Simulation summary

## AgSbS2 (Pnma), (100) surface, 6.2 Å film
DFT-HSE06 results
computed band gap: 0.93 eV
lab value: bulk AgSbS2 (phase not stated): band gap = 1.72 eV